Calculated properties

Compound  Space group  Case  Method  Remark  Result
ZrVSe2Te2  P2/m  on the lattice of ZrHfSe2Te2  rVV10  -  density of states within about 0.2 eV of the Fermi energy 0.617 states/eV per atom; spin polarisation near the Fermi level 72.97 %; largest atomic spin magnetic moment 1.488 μ_B
ScPtPdIn  #216  under biaxial strain of -3.6% in the (111) plane  WC  -  density of states within about 0.2 eV of the Fermi energy 0.466 states/eV per atom; average Fermi velocity 6.650 10⁵ m/s
Ti2NbMo5  C2/m  -  optB86b-vdW  -  density of states within about 0.2 eV of the Fermi energy 0.984 states/eV per atom
InAl3P3Bi  #156  external pressure of 4.5 GPa  DFT (LDA)  -  density of states within about 0.2 eV of the Fermi energy 0.118 states/eV per atom
Ta5W  #164  external pressure of 4 GPa  DFT (LDA)  -  density of states within about 0.2 eV of the Fermi energy 1.037 states/eV per atom
Na3ZnF6  #146  -  DFT (LDA)  doubtful: the average over energy may be far from the value at the Fermi level itself, and can even change the other way  density of states within about 0.2 eV of the Fermi energy 1.009 states/eV per atom
ZrCo2P2  #139  -  BLYP  -  density of states within about 0.2 eV of the Fermi energy 0.455 states/eV per atom; spin polarisation near the Fermi level -8.95 %; largest atomic spin magnetic moment 0.565 μ_B
VW3N4  #38  -  DFT-HSE06  -  density of states within about 0.2 eV of the Fermi energy 0.408 states/eV per atom